Computed values

[r²SCAN-D4//ωB97X-D3(BJ)] gaseous Re(SiCl3)Cl4 (remark: the singlet is spin-contaminated, so the true gap may be twice this; strong spin-orbit coupling is left out): spin-state splitting (singlet minus triplet) = 31.8 kJ mol⁻¹
[r²SCAN-D4//ωB97X-D3(BJ)] gaseous Ir(SiCl3)Cl2 (remark: strong spin-orbit coupling is left out): spin-state splitting (singlet minus triplet) = 28.2 kJ mol⁻¹
[PBE0-D3(BJ)//ωB97X-D3(BJ)] gaseous Re(SiHCl2)Cl4 (remark: the singlet is spin-contaminated, so the true gap may be twice this; strong spin-orbit coupling is left out): spin-state splitting (singlet minus triplet) = 29.8 kJ mol⁻¹
[r²SCAN-D4//ωB97X-D3(BJ)] gaseous RhHBrCl3 (remark: the singlet is spin-contaminated, so the true gap may be twice this; a species has a lower, rearranged form): spin-state splitting (singlet minus triplet) = 4.4 kJ mol⁻¹